At the DD-PBE0 on HSE06 geometries level, vanadium on the Ga site in IGZO in #10 (Ga and Zn ordered in rows, charge +1, spin 1/2, about Cs symmetry, nucleus: Ga with 4 O at 1.85 to 1.87 Å, 3.23 Å from the atom with the most spin) (remark: the isotropic part lacks core polarization) shows an isotropic ⁶⁹Ga hyperfine coupling a of 1.71 MHz and an axial ⁶⁹Ga hyperfine coupling b (A∥ = a + 2b) of 0.48 MHz.